Computed values

RPBE ΔSCF on r2SCAN+rVV10 geometries run on clean TiN(100), surface Ti atom (bonded to 5 N, and to Cl of the adsorbate; 0.1 Å below the adsorbate-free surface's top heavy atom) beside the adsorbed product of the step AlMe2Cl → AlMeCl* + Me*, coverage 0.86 × 10¹⁴ cm⁻² (remark: its lab check passed, but had no case like this; the program warned about the relaxation's electronic state; its calibration, in a metal, may not carry over; the product may have lower forms) finished: core-level Ti 2p3/2 binding energy (from the Fermi level, calibrated to one measured line) = 454.87 eV